DFT results

tetragonal Ga₂CdHf (P4/mmm)
functional: PBEsol
bulk modulus B_0: 106 GPa

tetragonal InAu₅Ge (P4/mmm)
functional: mBEEF
average DOS within approximately ±0.2 eV of the Fermi level: 0.324 states/eV per atom